GaNiPdTi in F-43m was studied in PBEsol, where its min. optical phonon freq. at Γ (imag. as negative) equals 91.26 cm-1.